Compound; Symmetry; Case; Theory; Result
WMoIr2Ru4; Amm2; on the lattice of WMoIr2Co4; DFT (PBEsol); "nearest-neighbor distance averaged over all atoms 2.560 Å; Ru-site bond length averaged over the 12 nearest neighbours 2.593 Å"
ordered In₀.₂₅Al₀.₇₅N; Pm, monoclinic; (001) in-plane biaxial strain of +3%, no out-of-plane cell relaxation; DFT (PBEsol); "nearest-neighbor distance averaged over all atoms 1.950 Å; shortest Al nearest-neighbour distance 1.871 Å; longest center-to-vertex distance in the Al coordination polyhedron 1.996 Å"